First-principles data

When double perovskite Ca2CoWO6 is calculated with r²SCAN+U and HSE06, the highest longitudinal-optic (LO) polar mode frequency is 764 cm⁻¹.
We ran r²SCAN+U on CaCoF5 in C2/c and found that its net spin moment is 0.0 Bohr magnetons per atom.
When FePt2O6 in P-31m (at 600 K) is calculated with DFT (r2SCAN), the 50% quantile of the κ_L-weighted phonon frequency distribution for a 100 nm grain size is 100 cm⁻¹ and the 90% quantile of the κ_L-weighted phonon frequency distribution for a 100 nm grain size is 330 cm⁻¹.
We ran DFT (r2SCAN) on RhF3 (rhodium trifluoride) in R-3c (at T = 600 K) and found that its percentage ratio of third-order to harmonic forces under classical thermal sampling is 23, its percentage contribution of four-phonon processes to the scattering of heat-carrying phonons is 18 and its coherence contribution to lattice thermal conductivity in percent is 5.
When NaFeGe2O6 pyroxene is calculated with r²SCAN+U (remark: without LO-TO splitting), the highest-frequency Γ mode without LO–TO splitting is 918 cm⁻¹.
We ran HSE06 with spin–orbit coupling on p-type transport in ordered CdTe0.2S0.8 in R3m and found that its S at carrier concentration 1e+18 cm⁻³ and T = 900 K is -61 uV/K, its S at carrier concentration 1e+19 cm⁻³ and T = 900 K is 197 uV/K and its S at carrier concentration 1e+20 cm⁻³ and T = 900 K is 110 uV/K.
We ran r²SCAN and HSE06 on Cs2NiFe(CN)6 in Fm-3m and found that its electronic dielectric constant is 2.99, its ionic dielectric constant is 3.81, its index of refraction (n) is 1.73, its double refraction is 0.000, its R (below E_g) is 0.071 and its α_e is 25.3 Å³ per formula unit.
We ran r²SCAN+rVV10 on Cu2MgSnTe4 in I-42m and found that its Cu phonon band center is 122 cm⁻¹, its Mg phonon band center is 228 cm⁻¹, its Sn phonon band center is 129 cm⁻¹ and its Te phonon band center is 110 cm⁻¹.